First-principles data

LaY3S6 in P21/m, (010) surface, 4.0 Å film by HSE06 → ⟨d_NN⟩ 2.611 angstrom, distance between the top and bottom atomic planes of the slab 3.914 angstrom, closest atom–atom distance 2.562 angstrom
(010) CaLa2Ni4Ga2 surface in C2/m, 6.2 Å thick film by r2SCAN → ⟨d_NN⟩ 2.497 angstrom, distance between the top and bottom atomic planes of the slab 4.532 angstrom, closest atom–atom distance 2.294 angstrom
(11-20) InSbTe2 surface in R3m, 10.7 Å thick film by PBEsol → ⟨d_NN⟩ 2.937 angstrom, distance between the top and bottom atomic planes of the slab 8.702 angstrom, closest atom–atom distance 2.868 angstrom
PdSnSe4 in P2/m, ultrathin sheet, 3 layers thick by r2SCAN+D3(BJ) → ⟨d_NN⟩ 2.555 angstrom, thickness between the outermost atoms 14.31 angstrom, average interlayer spacing 5.652 angstrom
(100) NiCu surface in Pnma, 7.0 Å thick film by PBEsol → ⟨d_NN⟩ 2.415 angstrom, distance between the top and bottom atomic planes of the slab 5.294 angstrom, closest atom–atom distance 2.376 angstrom
(110) NbPt2 surface in I4/mmm, 9.6 Å thick film by r2SCAN → ⟨d_NN⟩ 2.691 angstrom, distance between the top and bottom atomic planes of the slab 7.077 angstrom, closest atom–atom distance 2.678 angstrom
copper(II) tetracyanidoborate (CuB2C8N8) in C2/m, ultrathin sheet, 2 layers thick by r2SCAN+D3(BJ) → ⟨d_NN⟩ 1.236 angstrom, thickness between the outermost atoms 15.77 angstrom, average interlayer spacing 6.018 angstrom
(010) ZrTa5C6 surface in Cmmm, 6.7 Å thick film by r2SCAN → ⟨d_NN⟩ 2.180 angstrom, distance between the top and bottom atomic planes of the slab 4.705 angstrom, closest atom–atom distance 2.098 angstrom
SnTeS4 in C2/m, ultrathin sheet, 5 layers thick by HSE06+D3 → ⟨d_NN⟩ 2.579 angstrom
(110) NbPtSi surface in Pnma, 8.2 Å thick film by r2SCAN → ⟨d_NN⟩ 2.461 angstrom, distance between the top and bottom atomic planes of the slab 7.420 angstrom, closest atom–atom distance 2.332 angstrom
(110) V2In surface in I4/mmm, 11.2 Å thick film by r2SCAN → ⟨d_NN⟩ 2.518 angstrom, distance between the top and bottom atomic planes of the slab 9.518 angstrom, closest atom–atom distance 2.322 angstrom
(110) KBaSb surface in F-43m, 17.3 Å thick film by HSE06 → ⟨d_NN⟩ 3.501 angstrom, distance between the top and bottom atomic planes of the slab 15.09 angstrom, closest atom–atom distance 3.409 angstrom
(001) CaNiGa2 surface in Cmcm, 6.9 Å thick film by r2SCAN → ⟨d_NN⟩ 2.475 angstrom, distance between the top and bottom atomic planes of the slab 5.744 angstrom, closest atom–atom distance 2.358 angstrom
(11-20) Y2InP surface in R-3m, 7.7 Å thick film by r2SCAN → ⟨d_NN⟩ 2.828 angstrom, distance between the top and bottom atomic planes of the slab 6.158 angstrom, closest atom–atom distance 2.715 angstrom
(110) Ba2SrGa surface in P4/mmm, 14.5 Å thick film by r2SCAN → ⟨d_NN⟩ 3.610 angstrom, distance between the top and bottom atomic planes of the slab 11.87 angstrom, closest atom–atom distance 3.381 angstrom
ordered In0.5Ga0.5Te in P-3m1, ultrathin sheet, 3 layers thick by HSE06+D3 → ⟨d_NN⟩ 2.689 angstrom, thickness between the outermost atoms 23.10 angstrom, average interlayer spacing 8.915 angstrom